DFT results

Formula; Space group; System; Functional; Remark; Work function [eV]
Ag2In; Pnma; (010) surface, film thickness 8.4 Å; HSE06; -; 4.11
Y2PdAs2; P63mc; (10-10) surface, film thickness 3.7 Å; r2SCAN+D3(BJ); -; 3.85
LaFeSi2; Cmcm; (001) surface, 4.0 Å film; r2SCAN; doubtful; 3.62
Mn2Pd3; I4/mmm; (001) surface, film thickness 15.5 Å; BLYP; not the ground state; 4.31